First-principles data

With the learned potential PET-MAD, at its own relaxed structure and not DFT's, we obtain for Sr2WO4S (P21/c) a volume after relaxation with a machine learning potential of 18.48 A^3/atom, an E_f (MLIP energies, MLIP-relaxed geometries) of -2.664 eV atom⁻¹ and an energy relative to competing phases from a machine-learning potential at its own optimized geometries of 134 meV atom⁻¹.
Calculations on BaAgP2 (C2/m) with the learned potential PET-MAD, at its own relaxed structure and not DFT's yield a volume after relaxation with a machine learning potential of 23.05 A^3/atom, an E_f (MLIP energies, MLIP-relaxed geometries) of -0.683 eV atom⁻¹ and an energy relative to competing phases from a machine-learning potential at its own optimized geometries of 82 meV atom⁻¹.